At the DFT-r2SCAN level, Cl substituting for Ru at the Σ3 (111)[1-10] symmetric tilt grain boundary in RuAl with the CsCl structure (most stable site, one solute atom per 0.62 nm²) shows a smallest Cl-Ru spacing around the Cl solute of 2.27 Å, a smallest Cl-Al spacing around the Cl solute of 2.34 Å, a QTAIM charge of the Cl solute of -0.96 e and a Voronoi volume VV of solute Cl of 15.0 Å³.